Q: What does ωB97X-D3(BJ) give for gaseous Cu(dmae)2⁺ (singlet, cation of: bis(2-dimethylaminoethoxo)copper)?
A: The zero point energy (ZPE) is 8.058 eV.